DFT results

r²SCAN gives an O atom (bonded to 1 In and 3 Zn; 2.63 Å from the defect) at an O vacancy (charge 0; the missing O was bonded to 1 In and 3 Zn; nearest metals Zn at 1.6 Å, In at 1.7 Å, Zn at 1.8 Å, Zn at 2.8 Å and Zn at 3.3 Å) in amorphous InGaZnO4 (remark: not checked against measurements; a learned potential made the glass; includes a lasting rearrangement of the glass; with the core hole its sign may differ) a ΔEB(O 1s, initial state) with respect to the pristine-film O average of -0.05 eV and an initial-state chemical shift of the O 1s XPS binding energy from the same atom's defect-free value of -0.08 eV.